tetragonal ordered Hf0.5Zr0.5O2 (No. 115), at 6 GPa by HSE06@PBE → calculated Eg^dir 6.387 eV
orthorhombic Al6P5As (No. 21) by revPBE+D3(BJ)+SOC → calculated Eg^dir 1.549 eV
trigonal SnAl2ZnO6 (No. 164), -1% equibiaxial strain in (0001) by B3LYP → calculated Eg^dir 0.651 eV
hexagonal CaS (No. 194) by revPBE+D3(BJ) → calculated Eg^dir 3.323 eV [lab value: CaS (NaCl structure, Fm-3m): smallest direct gap 5.34 eV (2 K, at X)]